Simulation summary

Crystal; Functional; Remark; Barrier to pass through the sheet from where it lands (from above) [eV]; Barrier to pass through the sheet from where it lands (from below) [eV]; Barrier to pass through the sheet from its deepest site [eV]
individual In atom on a free-standing 1H-MoSe2 membrane with a defect cut from its upper face by removing one Mo and three Se atoms bonded to it; HSE06+rVV10 on r2SCAN+rVV10 geometries; "not checked against measurements; leaving the opening costs more"; 0.30; 0.23; 0.54